Relaxed structures from a DFT study of the reaction BCl3(g) → BCl2* + Cl* (dissociative adsorption) at the two atoms of one dimer (bare Ge and bare Ge) on otherwise H-covered Ge(001)-2×1

They can include metastable forms and reference structures, such as a clean host or a free molecule. Learned potentials proposed many of the starting structures, and made any amorphous part.

A slab (BCl3Ge112H46), relaxed in r2SCAN+rVV10 with the first 64 atoms held:
162
Lattice="16.001 0 0 0 16.001 0 0 0 25" pbc="T T F"
H 2 0.829 6
H 6 0.829 6
H 10.001 0.829 6
H 14.001 0.829 6
H 2 3.171 6
H 6 3.171 6
H 10.001 3.171 6
H 14.001 3.171 6
H 2 4.829 6
H 6 4.829 6
H 10.001 4.829 6
H 14.001 4.829 6
H 2 7.171 6
H 6 7.171 6
H 10.001 7.171 6
H 14.001 7.171 6
H 2 8.83 6
H 6 8.83 6
H 10.001 8.83 6
H 14.001 8.83 6
H 2 11.172 6
H 6 11.172 6
H 10.001 11.172 6
H 14.001 11.172 6
H 2 12.83 6
H 6 12.83 6
H 10.001 12.83 6
H 14.001 12.83 6
H 2 15.172 6
H 6 15.172 6
H 10.001 15.172 6
H 14.001 15.172 6
Ge 2 2 7
Ge 6 2 7
Ge 10.001 2 7
Ge 14.001 2 7
Ge 2 6 7
Ge 6 6 7
Ge 10.001 6 7
Ge 14.001 6 7
Ge 2 10.001 7
Ge 6 10.001 7
Ge 10.001 10.001 7
Ge 14.001 10.001 7
Ge 2 14.001 7
Ge 6 14.001 7
Ge 10.001 14.001 7
Ge 14.001 14.001 7
Ge 0 2 8.414
Ge 4 2 8.414
Ge 8.001 2 8.414
Ge 12.001 2 8.414
Ge 0 6 8.414
Ge 4 6 8.414
Ge 8.001 6 8.414
Ge 12.001 6 8.414
Ge 0 10.001 8.414
Ge 4 10.001 8.414
Ge 8.001 10.001 8.414
Ge 12.001 10.001 8.414
Ge 0 14.001 8.414
Ge 4 14.001 8.414
Ge 8.001 14.001 8.414
Ge 12.001 14.001 8.414
Ge 4.029 0 9.821
Ge 7.964 0 9.823
Ge 12.033 0 9.822
Ge 15.971 0 9.824
Ge 4.03 3.999 9.819
Ge 7.967 4.006 9.83
Ge 12.037 4.001 9.821
Ge 15.977 4 9.822
Ge 4.029 8 9.822
Ge 7.951 8.001 9.821
Ge 12.035 8 9.819
Ge 15.977 8.001 9.822
Ge 4.03 12.002 9.819
Ge 7.968 11.995 9.83
Ge 12.037 12 9.821
Ge 15.977 12.001 9.822
Ge 9.999 0 11.142
Ge 9.995 8 11.13
Ge 2.001 0 11.152
Ge 2.003 4.003 11.153
Ge 10.012 3.996 11.154
Ge 2.002 8.001 11.157
Ge 2.004 11.999 11.153
Ge 10.012 12.004 11.154
Ge 5.994 0 11.32
Ge 14.001 0 11.321
Ge 5.989 4 11.321
Ge 14.006 3.991 11.314
Ge 5.987 8.001 11.331
Ge 14.003 8.001 11.313
Ge 5.99 12.001 11.321
Ge 14.006 12.01 11.314
Ge 2.002 2.001 12.514
Ge 9.997 1.994 12.513
Ge 2.008 6.001 12.52
Ge 9.955 6.021 12.515
Ge 2.008 10.001 12.52
Ge 9.956 9.98 12.516
Ge 2.002 14 12.514
Ge 9.997 14.007 12.512
Ge 5.993 1.999 12.781
Ge 14.005 1.999 12.787
Ge 5.977 5.993 12.786
Ge 14.026 5.998 12.766
Ge 5.977 10.008 12.787
Ge 14.027 10.003 12.766
Ge 5.993 14.002 12.781
Ge 14.005 14.003 12.787
Ge 0.122 2.001 14.075
Ge 3.88 2.004 14.078
Ge 8.111 2.002 14.066
Ge 11.881 1.995 14.068
Ge 0.125 5.998 14.075
Ge 3.877 6.009 14.098
Ge 8.077 6.016 14.081
Ge 11.914 5.953 14.065
Ge 0.125 10.003 14.075
Ge 3.877 9.992 14.098
Ge 8.078 9.984 14.082
Ge 11.915 10.049 14.067
Ge 0.122 14 14.076
Ge 3.88 13.997 14.078
Ge 8.111 13.999 14.066
Ge 11.881 14.007 14.068
Ge 11.005 8.001 15.001
Ge 0.754 0 15.335
Ge 3.249 0 15.335
Ge 8.742 0 15.328
Ge 11.238 0.001 15.337
Ge 0.755 3.999 15.339
Ge 3.252 4.002 15.348
Ge 8.71 4.008 15.332
Ge 11.2 3.98 15.333
Ge 0.747 8.001 15.333
Ge 0.755 12.003 15.339
Ge 3.252 11.999 15.348
Ge 8.71 11.993 15.332
Ge 11.2 12.022 15.333
Ge 3.241 8.001 15.368
Ge 8.519 8 15.455
H 0.214 -0.001 16.775
H 3.783 0.001 16.777
H 8.208 -0.001 16.77
H 11.776 0 16.777
H 0.205 3.999 16.775
H 3.783 3.995 16.789
H 8.215 3.972 16.781
H 11.774 4.022 16.757
H 0.182 8 16.763
H 3.735 8.003 16.815
H 0.206 12 16.775
H 3.783 12.008 16.789
H 8.215 12.028 16.781
H 11.775 11.982 16.757
Cl 6.42 6.478 17.272
B 7.485 7.994 17.343
Cl 6.433 9.519 17.291
Cl 8.666 7.979 18.726

A slab (BCl3Ge112H46), relaxed in r2SCAN+rVV10 with the first 64 atoms held:
162
Lattice="16.001 0 0 0 16.001 0 0 0 25" pbc="T T F"
H 2 0.829 6
H 6 0.829 6
H 10.001 0.829 6
H 14.001 0.829 6
H 2 3.171 6
H 6 3.171 6
H 10.001 3.171 6
H 14.001 3.171 6
H 2 4.829 6
H 6 4.829 6
H 10.001 4.829 6
H 14.001 4.829 6
H 2 7.171 6
H 6 7.171 6
H 10.001 7.171 6
H 14.001 7.171 6
H 2 8.83 6
H 6 8.83 6
H 10.001 8.83 6
H 14.001 8.83 6
H 2 11.172 6
H 6 11.172 6
H 10.001 11.172 6
H 14.001 11.172 6
H 2 12.83 6
H 6 12.83 6
H 10.001 12.83 6
H 14.001 12.83 6
H 2 15.172 6
H 6 15.172 6
H 10.001 15.172 6
H 14.001 15.172 6
Ge 2 2 7
Ge 6 2 7
Ge 10.001 2 7
Ge 14.001 2 7
Ge 2 6 7
Ge 6 6 7
Ge 10.001 6 7
Ge 14.001 6 7
Ge 2 10.001 7
Ge 6 10.001 7
Ge 10.001 10.001 7
Ge 14.001 10.001 7
Ge 2 14.001 7
Ge 6 14.001 7
Ge 10.001 14.001 7
Ge 14.001 14.001 7
Ge 0 2 8.414
Ge 4 2 8.414
Ge 8.001 2 8.414
Ge 12.001 2 8.414
Ge 0 6 8.414
Ge 4 6 8.414
Ge 8.001 6 8.414
Ge 12.001 6 8.414
Ge 0 10.001 8.414
Ge 4 10.001 8.414
Ge 8.001 10.001 8.414
Ge 12.001 10.001 8.414
Ge 0 14.001 8.414
Ge 4 14.001 8.414
Ge 8.001 14.001 8.414
Ge 12.001 14.001 8.414
Ge 4.032 0 9.824
Ge 7.968 0 9.823
Ge 12.032 0 9.823
Ge 15.97 0 9.822
Ge 4.029 4 9.822
Ge 7.968 4 9.821
Ge 12.034 4 9.822
Ge 15.971 4 9.822
Ge 4.03 8.001 9.823
Ge 7.969 8.001 9.822
Ge 12.034 8.001 9.823
Ge 15.971 8.001 9.823
Ge 4.028 12.001 9.821
Ge 7.967 12.001 9.822
Ge 12.033 12 9.822
Ge 15.97 12.001 9.823
Ge 10 0.001 11.149
Ge 10.001 3.997 11.144
Ge 10.001 8 11.147
Ge 10 12.004 11.146
Ge 2 0.001 11.15
Ge 2 4.002 11.151
Ge 2 8 11.152
Ge 1.999 12.001 11.151
Ge 6.001 0.001 11.322
Ge 14.002 0 11.32
Ge 5.998 3.997 11.317
Ge 14.004 3.998 11.319
Ge 6 8.001 11.32
Ge 14.003 7.999 11.322
Ge 5.997 12.006 11.317
Ge 14.001 12 11.322
Ge 2 2.001 12.513
Ge 10.001 2.001 12.513
Ge 1.999 6.001 12.517
Ge 10.006 5.998 12.507
Ge 2 10.001 12.514
Ge 9.997 10.001 12.51
Ge 2 14.001 12.513
Ge 9.998 14.002 12.511
Ge 6 2.001 12.785
Ge 14.002 2 12.783
Ge 5.992 5.997 12.777
Ge 14.009 5.996 12.781
Ge 5.988 10.006 12.776
Ge 14.006 9.999 12.785
Ge 6 14.002 12.785
Ge 14.002 14.001 12.781
Ge 0.119 2.002 14.074
Ge 3.881 2.001 14.074
Ge 8.12 2.002 14.073
Ge 11.884 1.999 14.071
Ge 0.119 6.003 14.08
Ge 3.881 6 14.076
Ge 8.113 5.972 14.057
Ge 11.892 5.992 14.061
Ge 0.12 9.999 14.077
Ge 3.879 10.001 14.076
Ge 8.105 10.037 14.062
Ge 11.882 10.005 14.069
Ge 0.118 14.001 14.073
Ge 3.881 14.001 14.073
Ge 8.119 14.002 14.075
Ge 11.883 13.999 14.065
Ge 0.752 0.001 15.334
Ge 3.247 0.001 15.334
Ge 8.755 0.002 15.334
Ge 0.752 4.001 15.338
Ge 3.248 4 15.337
Ge 8.761 3.996 15.343
Ge 11.255 4 15.335
Ge 0.76 8.002 15.341
Ge 3.255 8.001 15.339
Ge 8.769 8.005 15.263
Ge 11.282 7.983 15.34
Ge 0.752 12.002 15.335
Ge 3.248 12.002 15.336
Ge 8.759 12.011 15.349
Ge 11.254 12.005 15.339
Ge 11.25 15.999 15.331
H 0.216 -0.001 16.775
H 3.783 0.001 16.776
H 8.221 0.001 16.776
H 0.214 3.999 16.779
H 3.785 4 16.778
H 8.215 4.006 16.779
H 11.79 3.997 16.776
H 0.233 8.007 16.785
H 3.793 8.002 16.778
H 0.214 12.001 16.777
H 3.784 12.003 16.777
H 8.215 11.999 16.785
H 11.802 12.028 16.774
H 11.788 15.997 16.772
B 12.025 8.06 17.244
Cl 7.963 7.979 17.303
Cl 13.308 6.973 17.725
Cl 11.43 9.246 18.372

A slab (BCl3Ge112H46), relaxed in r2SCAN+rVV10 with the first 64 atoms held:
162
Lattice="16.001 0 0 0 16.001 0 0 0 25" pbc="T T F"
H 2 0.829 6
H 6 0.829 6
H 10.001 0.829 6
H 14.001 0.829 6
H 2 3.171 6
H 6 3.171 6
H 10.001 3.171 6
H 14.001 3.171 6
H 2 4.829 6
H 6 4.829 6
H 10.001 4.829 6
H 14.001 4.829 6
H 2 7.171 6
H 6 7.171 6
H 10.001 7.171 6
H 14.001 7.171 6
H 2 8.83 6
H 6 8.83 6
H 10.001 8.83 6
H 14.001 8.83 6
H 2 11.172 6
H 6 11.172 6
H 10.001 11.172 6
H 14.001 11.172 6
H 2 12.83 6
H 6 12.83 6
H 10.001 12.83 6
H 14.001 12.83 6
H 2 15.172 6
H 6 15.172 6
H 10.001 15.172 6
H 14.001 15.172 6
Ge 2 2 7
Ge 6 2 7
Ge 10.001 2 7
Ge 14.001 2 7
Ge 2 6 7
Ge 6 6 7
Ge 10.001 6 7
Ge 14.001 6 7
Ge 2 10.001 7
Ge 6 10.001 7
Ge 10.001 10.001 7
Ge 14.001 10.001 7
Ge 2 14.001 7
Ge 6 14.001 7
Ge 10.001 14.001 7
Ge 14.001 14.001 7
Ge 0 2 8.414
Ge 4 2 8.414
Ge 8.001 2 8.414
Ge 12.001 2 8.414
Ge 0 6 8.414
Ge 4 6 8.414
Ge 8.001 6 8.414
Ge 12.001 6 8.414
Ge 0 10.001 8.414
Ge 4 10.001 8.414
Ge 8.001 10.001 8.414
Ge 12.001 10.001 8.414
Ge 0 14.001 8.414
Ge 4 14.001 8.414
Ge 8.001 14.001 8.414
Ge 12.001 14.001 8.414
Ge 4.032 0 9.823
Ge 7.969 0 9.823
Ge 12.032 0 9.823
Ge 15.97 0 9.822
Ge 4.029 4 9.821
Ge 7.968 4 9.821
Ge 12.034 4 9.822
Ge 15.971 4 9.821
Ge 4.03 8 9.823
Ge 7.969 8.001 9.822
Ge 12.034 8.001 9.823
Ge 15.971 8.001 9.823
Ge 4.029 12.001 9.821
Ge 7.967 12.001 9.822
Ge 12.033 12 9.822
Ge 15.97 12.001 9.822
Ge 2 0.001 11.15
Ge 10 0.001 11.148
Ge 10 3.997 11.144
Ge 10.001 8 11.147
Ge 10 12.003 11.147
Ge 2 4.002 11.151
Ge 2 8 11.151
Ge 1.999 12.001 11.15
Ge 6.001 0.001 11.322
Ge 14.002 0 11.32
Ge 5.998 3.997 11.317
Ge 14.005 3.999 11.318
Ge 6 8.001 11.32
Ge 14.003 7.999 11.322
Ge 5.997 12.006 11.317
Ge 14.002 12 11.321
Ge 2 2.001 12.512
Ge 10.001 2.001 12.512
Ge 1.999 6.001 12.516
Ge 10.005 5.997 12.505
Ge 2 10.001 12.513
Ge 9.997 10.001 12.51
Ge 2 14.001 12.512
Ge 9.999 14.002 12.511
Ge 6 2.001 12.784
Ge 14.002 2 12.782
Ge 5.992 5.997 12.777
Ge 14.009 5.997 12.78
Ge 5.989 10.006 12.775
Ge 14.006 10 12.784
Ge 6 14.002 12.784
Ge 14.002 14.001 12.781
Ge 0.118 2.002 14.072
Ge 3.881 2.001 14.072
Ge 8.12 2.004 14.072
Ge 11.884 2.001 14.07
Ge 0.119 6.003 14.079
Ge 3.882 6.001 14.075
Ge 8.113 5.973 14.058
Ge 11.891 5.994 14.058
Ge 0.12 10 14.076
Ge 3.88 10.002 14.074
Ge 8.105 10.036 14.063
Ge 11.882 10.005 14.068
Ge 0.118 14.001 14.072
Ge 3.881 14 14.072
Ge 8.119 14.002 14.074
Ge 11.883 13.999 14.066
Ge 0.752 0.001 15.332
Ge 3.248 0.001 15.332
Ge 8.755 0.002 15.332
Ge 11.25 -0.001 15.329
Ge 0.751 4.001 15.337
Ge 3.247 4 15.336
Ge 8.762 3.996 15.342
Ge 11.256 4.002 15.332
Ge 0.762 8.002 15.338
Ge 3.256 8.002 15.336
Ge 8.77 8.006 15.266
Ge 11.282 7.984 15.339
Ge 0.753 12.002 15.334
Ge 3.248 12.002 15.335
Ge 8.759 12.011 15.347
Ge 11.253 12.005 15.339
H 0.215 -0.001 16.774
H 3.784 0 16.773
H 8.219 0.001 16.773
H 0.214 3.999 16.778
H 3.786 4.001 16.776
H 8.218 4.005 16.779
H 11.792 4 16.773
H 0.236 8.008 16.783
H 3.794 8.003 16.775
H 0.215 12.001 16.776
H 3.785 12.001 16.776
H 8.214 12 16.783
H 11.801 12.025 16.774
H 11.788 15.999 16.77
B 12.045 8.05 17.236
Cl 7.968 7.982 17.308
Cl 13.341 6.963 17.683
Cl 11.462 9.217 18.389

A slab (BCl3Ge112H46), relaxed in r2SCAN+rVV10 with the first 64 atoms held:
162
Lattice="16.001 0 0 0 16.001 0 0 0 25" pbc="T T F"
H 2 0.829 6
H 6 0.829 6
H 10.001 0.829 6
H 14.001 0.829 6
H 2 3.171 6
H 6 3.171 6
H 10.001 3.171 6
H 14.001 3.171 6
H 2 4.829 6
H 6 4.829 6
H 10.001 4.829 6
H 14.001 4.829 6
H 2 7.171 6
H 6 7.171 6
H 10.001 7.171 6
H 14.001 7.171 6
H 2 8.83 6
H 6 8.83 6
H 10.001 8.83 6
H 14.001 8.83 6
H 2 11.172 6
H 6 11.172 6
H 10.001 11.172 6
H 14.001 11.172 6
H 2 12.83 6
H 6 12.83 6
H 10.001 12.83 6
H 14.001 12.83 6
H 2 15.172 6
H 6 15.172 6
H 10.001 15.172 6
H 14.001 15.172 6
Ge 2 2 7
Ge 6 2 7
Ge 10.001 2 7
Ge 14.001 2 7
Ge 2 6 7
Ge 6 6 7
Ge 10.001 6 7
Ge 14.001 6 7
Ge 2 10.001 7
Ge 6 10.001 7
Ge 10.001 10.001 7
Ge 14.001 10.001 7
Ge 2 14.001 7
Ge 6 14.001 7
Ge 10.001 14.001 7
Ge 14.001 14.001 7
Ge 0 2 8.414
Ge 4 2 8.414
Ge 8.001 2 8.414
Ge 12.001 2 8.414
Ge 0 6 8.414
Ge 4 6 8.414
Ge 8.001 6 8.414
Ge 12.001 6 8.414
Ge 0 10.001 8.414
Ge 4 10.001 8.414
Ge 8.001 10.001 8.414
Ge 12.001 10.001 8.414
Ge 0 14.001 8.414
Ge 4 14.001 8.414
Ge 8.001 14.001 8.414
Ge 12.001 14.001 8.414
Ge 4.029 0 9.821
Ge 7.964 0 9.823
Ge 12.033 0 9.822
Ge 15.971 0 9.824
Ge 4.03 3.999 9.819
Ge 7.967 4.006 9.83
Ge 12.037 4.001 9.821
Ge 15.977 4 9.822
Ge 4.029 8 9.822
Ge 7.951 8.001 9.821
Ge 12.034 8 9.819
Ge 15.977 8.001 9.822
Ge 4.03 12.002 9.819
Ge 7.967 11.995 9.83
Ge 12.037 12 9.821
Ge 15.977 12.001 9.822
Ge 9.999 0 11.142
Ge 9.995 8 11.13
Ge 2.001 0 11.152
Ge 2.003 4.003 11.153
Ge 10.012 3.996 11.154
Ge 2.002 8.001 11.157
Ge 2.004 11.999 11.153
Ge 10.012 12.004 11.155
Ge 5.994 0 11.32
Ge 14.001 0 11.321
Ge 5.989 4 11.321
Ge 14.006 3.991 11.314
Ge 5.987 8.001 11.331
Ge 14.003 8.001 11.313
Ge 5.99 12.001 11.321
Ge 14.006 12.01 11.314
Ge 2.002 2.001 12.514
Ge 9.997 1.994 12.513
Ge 2.008 6.001 12.52
Ge 9.955 6.021 12.515
Ge 2.008 10.001 12.52
Ge 9.956 9.979 12.516
Ge 2.002 14 12.514
Ge 9.997 14.007 12.512
Ge 5.993 1.999 12.781
Ge 14.005 1.999 12.787
Ge 5.977 5.993 12.786
Ge 14.026 5.998 12.766
Ge 5.977 10.008 12.787
Ge 14.027 10.003 12.766
Ge 5.993 14.002 12.781
Ge 14.005 14.003 12.787
Ge 0.122 2.001 14.075
Ge 3.88 2.004 14.078
Ge 8.111 2.002 14.066
Ge 11.881 1.995 14.068
Ge 0.125 5.998 14.075
Ge 3.877 6.009 14.098
Ge 8.077 6.016 14.081
Ge 11.914 5.953 14.066
Ge 0.125 10.003 14.075
Ge 3.877 9.992 14.098
Ge 8.078 9.984 14.082
Ge 11.915 10.049 14.067
Ge 0.122 14 14.075
Ge 3.88 13.997 14.078
Ge 8.111 13.999 14.066
Ge 11.881 14.007 14.068
Ge 11.006 8.001 15.002
Ge 0.754 0 15.335
Ge 3.249 0 15.335
Ge 8.742 0 15.329
Ge 11.238 0.001 15.337
Ge 0.755 3.999 15.339
Ge 3.252 4.002 15.348
Ge 8.71 4.008 15.332
Ge 11.2 3.98 15.333
Ge 0.747 8.001 15.333
Ge 0.755 12.003 15.339
Ge 3.252 11.999 15.348
Ge 8.71 11.993 15.332
Ge 11.2 12.022 15.333
Ge 3.241 8.001 15.368
Ge 8.519 8 15.456
H 0.214 -0.001 16.775
H 3.783 0.001 16.777
H 8.208 -0.001 16.77
H 11.776 0 16.777
H 0.205 3.999 16.775
H 3.783 3.995 16.789
H 8.215 3.972 16.78
H 11.774 4.022 16.757
H 0.182 8 16.763
H 3.735 8.002 16.815
H 0.206 12 16.775
H 3.783 12.008 16.789
H 8.215 12.028 16.781
H 11.775 11.982 16.757
Cl 6.42 6.478 17.274
B 7.485 7.994 17.343
Cl 6.432 9.519 17.291
Cl 8.666 7.981 18.727

A slab (BCl3Ge112H46), relaxed in r2SCAN+rVV10 with the first 64 atoms held:
162
Lattice="16.001 0 0 0 16.001 0 0 0 25" pbc="T T F"
H 2 0.829 6
H 6 0.829 6
H 10.001 0.829 6
H 14.001 0.829 6
H 2 3.171 6
H 6 3.171 6
H 10.001 3.171 6
H 14.001 3.171 6
H 2 4.829 6
H 6 4.829 6
H 10.001 4.829 6
H 14.001 4.829 6
H 2 7.171 6
H 6 7.171 6
H 10.001 7.171 6
H 14.001 7.171 6
H 2 8.83 6
H 6 8.83 6
H 10.001 8.83 6
H 14.001 8.83 6
H 2 11.172 6
H 6 11.172 6
H 10.001 11.172 6
H 14.001 11.172 6
H 2 12.83 6
H 6 12.83 6
H 10.001 12.83 6
H 14.001 12.83 6
H 2 15.172 6
H 6 15.172 6
H 10.001 15.172 6
H 14.001 15.172 6
Ge 2 2 7
Ge 6 2 7
Ge 10.001 2 7
Ge 14.001 2 7
Ge 2 6 7
Ge 6 6 7
Ge 10.001 6 7
Ge 14.001 6 7
Ge 2 10.001 7
Ge 6 10.001 7
Ge 10.001 10.001 7
Ge 14.001 10.001 7
Ge 2 14.001 7
Ge 6 14.001 7
Ge 10.001 14.001 7
Ge 14.001 14.001 7
Ge 0 2 8.414
Ge 4 2 8.414
Ge 8.001 2 8.414
Ge 12.001 2 8.414
Ge 0 6 8.414
Ge 4 6 8.414
Ge 8.001 6 8.414
Ge 12.001 6 8.414
Ge 0 10.001 8.414
Ge 4 10.001 8.414
Ge 8.001 10.001 8.414
Ge 12.001 10.001 8.414
Ge 0 14.001 8.414
Ge 4 14.001 8.414
Ge 8.001 14.001 8.414
Ge 12.001 14.001 8.414
Ge 4.031 0 9.823
Ge 7.964 0 9.818
Ge 12.032 0 9.821
Ge 15.972 0 9.82
Ge 4.029 4 9.821
Ge 7.968 4.002 9.822
Ge 12.033 4 9.822
Ge 15.97 4.001 9.822
Ge 4.032 8 9.824
Ge 7.974 8.001 9.827
Ge 12.035 8 9.825
Ge 15.969 8.001 9.824
Ge 4.029 12.001 9.821
Ge 7.968 12 9.822
Ge 12.033 12 9.822
Ge 15.97 12 9.822
Ge 2 0 11.149
Ge 9.994 0 11.138
Ge 10.001 4 11.146
Ge 10.001 12 11.147
Ge 2 4.001 11.15
Ge 2.001 8.001 11.151
Ge 10.006 8.001 11.158
Ge 2 12 11.15
Ge 5.999 0 11.322
Ge 14.004 0 11.314
Ge 5.997 3.996 11.317
Ge 14.002 4.002 11.32
Ge 6.003 8.001 11.322
Ge 14.001 8 11.327
Ge 5.997 12.005 11.317
Ge 14.002 11.999 11.32
Ge 1.999 2 12.512
Ge 9.993 1.996 12.501
Ge 2.001 6.001 12.514
Ge 10.011 5.996 12.521
Ge 2.002 10.001 12.514
Ge 10.012 10.004 12.522
Ge 1.999 14.001 12.512
Ge 9.993 14.004 12.501
Ge 5.999 2 12.785
Ge 14.004 1.998 12.775
Ge 5.991 5.995 12.779
Ge 14.003 5.998 12.789
Ge 5.991 10.006 12.779
Ge 14.004 10.002 12.789
Ge 5.999 14.001 12.784
Ge 14.004 14.003 12.775
Ge 11.88 1.993 14.047
Ge 11.88 14.008 14.047
Ge 0.117 2.001 14.071
Ge 3.88 2 14.073
Ge 8.12 1.999 14.071
Ge 0.121 6.001 14.075
Ge 3.88 6 14.078
Ge 8.111 5.963 14.065
Ge 11.891 5.987 14.093
Ge 0.121 10.001 14.074
Ge 3.88 10.001 14.078
Ge 8.111 10.039 14.065
Ge 11.892 10.014 14.093
Ge 0.117 14.001 14.071
Ge 3.88 14.001 14.073
Ge 8.12 14.002 14.071
Ge 0.751 0 15.332
Ge 3.246 0 15.333
Ge 8.758 0 15.329
Ge 11.252 0 15.318
Ge 0.752 3.999 15.334
Ge 3.247 3.999 15.336
Ge 8.764 3.985 15.349
Ge 11.258 3.972 15.335
Ge 0.755 8.001 15.336
Ge 3.252 8.001 15.341
Ge 8.78 8 15.253
Ge 0.752 12.002 15.334
Ge 3.247 12.002 15.336
Ge 8.765 12.016 15.349
Ge 11.259 12.03 15.335
Ge 11.301 8.001 15.361
H 0.214 -0.001 16.774
H 3.781 0.001 16.775
H 8.225 0 16.772
H 11.797 0.001 16.756
H 11.81 3.899 16.764
H 0.214 3.998 16.775
H 3.783 3.998 16.777
H 8.219 3.99 16.785
H 0.214 8 16.776
H 3.788 8.001 16.781
H 0.214 12.002 16.775
H 3.783 12.004 16.777
H 8.219 12.009 16.785
H 11.811 12.104 16.764
Cl 8.036 8 17.323
B 11.618 8.002 17.388
Cl 11.711 6.5 18.268
Cl 11.71 9.504 18.269

A slab (BCl3Ge112H46), relaxed in r2SCAN+rVV10 with the first 64 atoms held:
162
Lattice="16.001 0 0 0 16.001 0 0 0 25" pbc="T T F"
H 2 0.829 6
H 6 0.829 6
H 10.001 0.829 6
H 14.001 0.829 6
H 2 3.171 6
H 6 3.171 6
H 10.001 3.171 6
H 14.001 3.171 6
H 2 4.829 6
H 6 4.829 6
H 10.001 4.829 6
H 14.001 4.829 6
H 2 7.171 6
H 6 7.171 6
H 10.001 7.171 6
H 14.001 7.171 6
H 2 8.83 6
H 6 8.83 6
H 10.001 8.83 6
H 14.001 8.83 6
H 2 11.172 6
H 6 11.172 6
H 10.001 11.172 6
H 14.001 11.172 6
H 2 12.83 6
H 6 12.83 6
H 10.001 12.83 6
H 14.001 12.83 6
H 2 15.172 6
H 6 15.172 6
H 10.001 15.172 6
H 14.001 15.172 6
Ge 2 2 7
Ge 6 2 7
Ge 10.001 2 7
Ge 14.001 2 7
Ge 2 6 7
Ge 6 6 7
Ge 10.001 6 7
Ge 14.001 6 7
Ge 2 10.001 7
Ge 6 10.001 7
Ge 10.001 10.001 7
Ge 14.001 10.001 7
Ge 2 14.001 7
Ge 6 14.001 7
Ge 10.001 14.001 7
Ge 14.001 14.001 7
Ge 0 2 8.414
Ge 4 2 8.414
Ge 8.001 2 8.414
Ge 12.001 2 8.414
Ge 0 6 8.414
Ge 4 6 8.414
Ge 8.001 6 8.414
Ge 12.001 6 8.414
Ge 0 10.001 8.414
Ge 4 10.001 8.414
Ge 8.001 10.001 8.414
Ge 12.001 10.001 8.414
Ge 0 14.001 8.414
Ge 4 14.001 8.414
Ge 8.001 14.001 8.414
Ge 12.001 14.001 8.414
Ge 4.03 0 9.82
Ge 7.97 0 9.821
Ge 12.038 0 9.818
Ge 15.971 0 9.823
Ge 4.031 4.001 9.822
Ge 7.968 4.001 9.822
Ge 12.033 4.001 9.822
Ge 15.972 4 9.821
Ge 4.032 8 9.825
Ge 7.967 8.001 9.825
Ge 12.027 8 9.827
Ge 15.969 8.001 9.824
Ge 4.031 12 9.822
Ge 7.968 12.001 9.822
Ge 12.033 11.999 9.822
Ge 15.972 12.001 9.821
Ge 2.001 0 11.149
Ge 10.007 0 11.138
Ge 10 4.001 11.147
Ge 10 12 11.147
Ge 2.001 4.001 11.15
Ge 2 8 11.151
Ge 9.995 8.001 11.158
Ge 2.001 12 11.15
Ge 5.997 0 11.314
Ge 14.002 0 11.321
Ge 5.999 4.002 11.32
Ge 14.004 3.996 11.317
Ge 6 8.001 11.327
Ge 13.998 8.001 11.322
Ge 5.999 11.999 11.32
Ge 14.004 12.005 11.317
Ge 2.001 2 12.512
Ge 10.008 1.997 12.501
Ge 1.998 6 12.514
Ge 9.99 5.997 12.521
Ge 1.999 10 12.514
Ge 9.99 10.004 12.521
Ge 2.001 14.001 12.512
Ge 10.008 14.004 12.501
Ge 5.998 1.998 12.775
Ge 14.002 2 12.784
Ge 5.998 5.998 12.789
Ge 14.01 5.996 12.779
Ge 5.998 10.003 12.789
Ge 14.01 10.005 12.779
Ge 5.998 14.003 12.775
Ge 14.002 14.001 12.784
Ge 8.121 1.993 14.047
Ge 8.121 14.008 14.047
Ge 0.12 2 14.073
Ge 3.884 2 14.071
Ge 11.882 1.999 14.071
Ge 0.12 6 14.078
Ge 3.879 6 14.074
Ge 8.11 5.988 14.094
Ge 11.89 5.963 14.064
Ge 0.12 10.001 14.078
Ge 3.879 10 14.075
Ge 8.11 10.014 14.094
Ge 11.89 10.038 14.065
Ge 0.12 14.001 14.073
Ge 3.884 14 14.071
Ge 11.882 14.002 14.071
Ge 0.754 0 15.333
Ge 3.25 0 15.332
Ge 8.749 0 15.317
Ge 11.244 0 15.329
Ge 0.753 3.999 15.336
Ge 3.249 3.999 15.335
Ge 8.744 3.972 15.335
Ge 11.238 3.986 15.349
Ge 0.748 8 15.341
Ge 3.245 8 15.336
Ge 11.224 8 15.256
Ge 0.753 12.002 15.336
Ge 3.249 12.002 15.335
Ge 8.743 12.03 15.335
Ge 11.237 12.016 15.349
Ge 8.703 8.001 15.361
H 0.219 -0.001 16.775
H 3.786 0.001 16.774
H 8.204 -0.001 16.756
H 11.776 0 16.772
H 8.193 3.898 16.764
H 0.217 3.997 16.778
H 3.787 4 16.776
H 11.783 3.993 16.785
H 0.212 8 16.781
H 3.786 8.001 16.777
H 0.217 12.003 16.778
H 3.787 12.003 16.776
H 11.782 12.01 16.785
H 8.192 12.103 16.764
Cl 11.983 7.999 17.321
B 8.373 8.002 17.386
Cl 8.255 6.501 18.266
Cl 8.294 9.505 18.267
